Calculated properties

* tetragonal H1 I1 (P4_2/n, no. 86): r2SCAN+rVV10 electric field gradient Vzz at the I site 90.53 10²¹ V/m², I quadrupolar asymmetry parameter ηQ 0.12, highest ¹²⁷I NQR frequency 450.5 MHz
* monoclinic H3IO3·H2O (P2_1, no. 4): r2SCAN+D4 electric field gradient Vzz at the I site -174.81 10²¹ V/m², I quadrupolar asymmetry parameter ηQ 0.15, highest ¹²⁷I NQR frequency 868.6 MHz
* monoclinic I3 In1 (P2_1/c, no. 14): r2SCAN+rVV10 electric field gradient Vzz at the I site 69.86 10²¹ V/m², I quadrupolar asymmetry parameter ηQ 0.00, highest ¹²⁷I NQR frequency 348.6 MHz
* monoclinic Au1 Cl1 I2 (C2/m, no. 12): r2SCAN+rVV10 electric field gradient Vzz at the I site 107.58 10²¹ V/m², I quadrupolar asymmetry parameter ηQ 0.07, highest ¹²⁷I NQR frequency 536.4 MHz
* rhombohedral Cl2 Cs1 I1 (R-3m, no. 166), element: I: r2SCAN+rVV10 with spin-orbit coupling electric field gradient Vzz at the I site 172.37 10²¹ V/m², I quadrupolar asymmetry parameter ηQ 0.00, magnitude of e²Qq/h for ¹²⁷I 2867.5 MHz, highest ¹²⁷I NQR frequency 860.3 MHz
* rhombohedral Al1 I6 Sb1 (R-3, no. 148): r2SCAN+rVV10 electric field gradient Vzz at the I site 49.90 10²¹ V/m², I quadrupolar asymmetry parameter ηQ 0.74, highest ¹²⁷I NQR frequency 229.3 MHz
* tetragonal Be1 Cl4 I2 (P-4, no. 81): r2SCAN meta-GGA electric field gradient Vzz at the I site 199.02 10²¹ V/m², I quadrupolar asymmetry parameter ηQ 0.00, highest ¹²⁷I NQR frequency 993.3 MHz